Simulation summary

According to PBE0-D3(BJ)//ωB97X-D3(BJ), the gas-phase dissociative ionization e⁻ + AgCl(CNMe) → Ag(CNMe) + Cl⁺ + 2 e⁻ (CNMe: methyl isocyanide) (remark: not checked against measurements) has a thermochemical threshold energy at 0 K of 17.47 eV. According to PBE0-D3(BJ)//ωB97X-D3(BJ), the gas-phase dissociative ionization e⁻ + ZrCpCl3 → ZrCpCl2 + Cl⁺ + 2 e⁻ (remark: not checked against measurements) has a thermochemical threshold energy at 0 K of 17.65 eV. According to r²SCAN-D4//ωB97X-D3(BJ), the electron-induced heterolytic cleavage SnBr3I → SnBr3⁺ + I⁻ in the gas phase (remark: not checked against measurements) has a thermochemical threshold energy at 0 K of 7.58 eV. At the r²SCAN-D4//ωB97X-D3(BJ) level, electron-impact cracking of CF3CF2CHF2 gas to CHF2CF2⁺ + CF3 + 2e⁻ (parent molecule: 1,1,1,2,2,3,3-heptafluoropropane) shows a thermochemical threshold energy at 0 K of 12.61 eV.